{"formula": "aqueous cleavage of the Sn-O bond of Sn(OH)3-OGa(OH)2(H2O) (a cluster model of an oxide of In, Ga, Zn or Sn, such as IGZO or ITO) by acid hydrolysis with H3O⁺", "case": "3 additional explicit water molecules, 1 M etchant, hydrolysis", "xc": "ωB97M-V/SMD//B3LYP-D4", "remark": "this method missed its lab check; the metal has fewer neighbors than in many solids, so may react far more easily than its film; the metal may hold too few waters; ωB97M-V's barriers on metals are below measured ones; forms with a further bridge, which can be much lower, were left out", "gas-phase electronic contribution to ΔG‡ at 25 °C [kJ/mol]": 33.4, "continuum solvation contribution to the Gibbs energy of activation at 25 °C [kJ/mol]": 11.6, "ΔZPE‡ at 25 °C [kJ/mol]": 2.0, "thermal enthalpy term in the activation free energy at 25 °C [kJ/mol]": -4.3, "entropic contribution (−TΔS‡) to the Gibbs free energy of activation at 25 °C [kJ/mol]": 8.6}
{"formula": "As substituting for Si at the coincidence interface of tetragonal MoSi2(110) with TiN(001)", "case": "one solute atom per 1.06 nm², matched at 6:12 surface cells, rotated by 1.7°, TiN strained by 2.7% and -3.8%", "xc": "r2SCAN", "remark": "not checked against measurements; an idealized interface, with no sites tried inside the TiN", "lowest segregation energy, referenced to a substitutional site in bulk MoSi₂ (negative values favour segregation) [eV]": -0.69}
{"formula": "hydroxylated monoclinic HfO2(-111), with 2.3 terminal OH, 2.3 bridging OH and 2.3 H2O per nm²", "case": "surface O atom (bonded to H and Hf, and to Ru of the adsorbate; accepting an H bond from O; level with the adsorbate-free surface's top heavy atom) beside intact adsorbed RuO4, coverage 0.76 per nm²", "xc": "r2SCAN ΔSCF on r2SCAN+rVV10 geometries", "remark": "its lab check passed, but had no case like this; a bond of the surface opens", "O 1s core-level binding energy (CLBE, from the surface's pre-adsorption vacuum level, aligned to one measured peak) [eV]": 536.45, "O 1s chemical shift referenced to the substrate's own O 1s line [eV]": 1.71, "initial-state term of ΔEB(O 1s) relative to the substrate line [eV]": 0.90, "relaxation contribution to the O 1s chemical shift with respect to the substrate peak [eV]": 0.81}
{"formula": "protonolysis reaction Ti(CH₃)Cl₃ + (CH₃)₃CNH₂ → Ti((CH₃)₃CNH)(CH₃)Cl₂ + HCl in the gas phase", "xc": "transition-state theory with Eckart tunneling on ωB97M-V//ωB97X-D3(BJ)", "remark": "this method missed its lab check on rates", "log10(k∞/k_coll) at 100 °C": -13.8, "log10(k∞/k_coll) at 200 °C": -12.1, "log10(k∞/k_coll) at 300 °C": -11.0, "log10(k∞/k_coll) at 400 °C": -10.3}
{"formula": "non-crystalline SiOₓ of composition x = 1.5 (Si₄₄O₆₆ cell)", "case": "reaction Si-O + HCl → Si-Cl + H-O of one molecule with one Si-O bond, one bond chosen as representative, 1.63 Å long, coordination 4 O at the attacked Si and 2 Si at the leaving O, angle at that O 156°", "xc": "rev-vdW-DF2 on r2SCAN+rVV10 geometries", "remark": "barely checked against measurements; the glass is a bond-switching model; probably about 0.2 eV too low, to judge by coupled cluster on molecules", "barrier height ΔE‡ relative to the infinitely separated molecule and glass [eV]": 1.45, "Ea (from the molecule's lowest state next to the bond) [eV]": 1.47}
{"formula": "corundum (Al₂O₃)", "case": "C(O)–Si(Al) center, charge +2, spin 1/2, about C1 symmetry, nucleus: O with 1 Si at 1.78 Å and 3 Al at 1.86 to 2.13 Å, 2.63 Å from the atom with the most spin", "xc": "DD-PBE0 on HSE06 geometries", "isotropic part of the ¹⁷O hyperfine tensor [MHz]": -10.7, "anisotropic ¹⁷O hyperfine coupling constant b (A∥ = a + 2b) [MHz]": -4.35, "net unpaired spin inside the atomic Voronoi polyhedron [electrons]": 0.024}
{"formula": "InAlP₂ in the P-4m2 structure with 12.5% Zn occupancy of the Al sublattice (1.4×10²¹ cm⁻³)", "case": "ordered alloy, neutral dopants in a periodic supercell, undoped r2SCAN lattice parameters, without SOC", "xc": "TASK on r2SCAN geometries", "remark": "not checked against measurements", "cell volume times rms matrix element of the dopant potential between valence states separated by 0.78 Å⁻¹ and lying 0.21 eV from the band edge [eV Å³]": 60}
{"formula": "amorphous gallium-zinc oxide (2:1 Ga:Zn)", "case": "Zn atom (neighbours O at 1.86, 1.88 and 1.91 Å; nearest metal Ga at 3.10 Å; 2.3 Å from the defect) at an O vacancy (charge +1; the missing O was bonded to 2 Ga and 1 Zn; nearest metals Ga at 1.7 Å, Zn at 2.3 Å, Ga at 3.1 Å, Ga at 3.3 Å and Ga at 3.4 Å)", "xc": "LAK on r2SCAN geometries", "remark": "a learned potential made the glass; it may ionize in a larger cell; this form is never the stable one in HSE06", "atomic s spin population ρs in the PAW sphere [electrons]": 0.001, "p-orbital spin population in the atom's PAW sphere [electrons]": 0.003, "d spin density integrated over the atom's PAW sphere [electrons]": 0.008}
{"formula": "Os", "sg": "P6₃/mmc, hexagonal", "case": "stretched along [10-10], otherwise unconstrained", "xc": "r2SCAN", "separation of the neighboring osmium atoms pulled apart most under tensile loading to 12.5% strain [Å]": 2.988}
{"formula": "OH-terminated α-cristobalite SiO₂(101) bearing 4.9 single Si–OH groups per square nanometer", "case": "Al atom (in a molecule with no bond to the surface; bonded to 3 H and N) of intact adsorbed AlH3(NMe3), surface coverage 0.61 nm⁻²", "xc": "PBEsol ΔSCF on r2SCAN+rVV10 geometries", "remark": "not checked against measurements", "core-level Al 2p3/2 binding-energy shift (relative to Al bonded to 3 H and N in gaseous AlH3(NMe3)) [eV]": 0.81}
{"formula": "H₂ adsorption on fluorinated bixbyite Y₂O₃(111), bridging F coverage 3.1 nm⁻²", "case": "not dissociated, surface concentration 0.52E14 cm-2", "xc": "r2SCAN+rVV10", "remark": "not checked against measurements", "adsorption energy, defined as E(adsorbate/surface) − E(surface) − E(free adsorbate) [eV]": -0.16}
{"formula": "Ag on an interfacial Si site (coincidence interface, Si-terminated CoSi₂(111) / Ta-terminated WC-type TaN(0001))", "case": "1 solute per 0.86 nm², 7:12 surface unit cell match, twist angle 10.9°, TaN strain -2.2% and -2.2%", "xc": "r2SCAN", "remark": "not checked against measurements; an idealized interface, with no sites tried inside the TaN; the conductor would break within itself first", "energy to move a solute from a substitutional site in bulk CoSi₂ to the CoSi₂ fracture surface (negative if bound) [eV]": -1.33}
{"formula": "HfO₂ (Pca2₁) doped with Ti at 6.25% of the cation sublattice", "case": "(001) film with εxx = εyy = 0% in the film plane, one Hf₃₀Ti₂O₆₄ SQS supercell, homogeneous reversal, former spacer layers carrying the polarization afterwards and former polar layers acting as spacers", "xc": "LDA", "remark": "the same calculation in r2SCAN+rVV10 missed its lab check; real films switch at far lower fields", "Ec,int from the path's maximum slope, forward direction [MV/cm]": 25.9, "backward intrinsic coercive field (maximum-slope estimate from the switching path) [MV/cm]": 23.7}
{"formula": "C interstitial near the SiO₂/4H-SiC(1-100) interface", "case": "5.1 Å into the amorphous SiO2 from interface 2, bonded to 1 O + 1 Si at charge +2, bonded to 1 O + 2 Si at charge -2, Fermi level at the VBM of 4H-SiC, against graphite", "xc": "HSE06", "remark": "one site in one model; includes a wider rearrangement of the stack; its depth differs with its charge; not checked against measurements", "formation energy (q = -1) [eV]": 7.55, "formation energy (q = -2) [eV]": 12.16}
{"formula": "InGaZnO₄ in the amorphous state", "case": "H atom (neighbours Zn at 1.61 Å (which has 2 O), Zn at 2.00 Å (4 O); nearest O at 2.47 and 2.80 Å) at an O vacancy with one H 2.2 Å away (charge -1; as H on metal; the missing O was bonded to 1 Ga and 2 Zn; the metals nearest to the vacant site are Zn at 1.6 Å, Ga at 1.7 Å, Zn at 1.7 Å, Zn at 2.7 Å and Zn at 3.3 Å)", "xc": "r2SCAN", "remark": "such values missed their lab check, which had only other elements; a learned potential made the glass; it may ionize in a larger cell; metals trap two of the electrons, and in HSE06 such forms are almost never as stable as charge +1", "C_Q(²H) [MHz]": 0.067, "asymmetry ηQ of the quadrupole coupling tensor": 0.07}
{"formula": "amorphous indium-zinc oxide (2:1 In:Zn)", "case": "O atom (bonded to 3 In and 1 Zn at 2.06 to 2.40 Å), pristine, quenched model 4", "xc": "r2SCAN", "remark": "such values missed their lab check; a learned potential made the glass", "electric quadrupole coupling constant C_Q of the O-17 nucleus [MHz]": 2.90, "asymmetry ηQ of the quadrupole coupling tensor": 0.52}